DFT results

Q: What does a calculation of the electrons' pair interaction (RPA screening on LDA's bands) give for ZrCuSn (space group Pnma)?
A: The screened Coulomb interaction parameter μ is 0.22.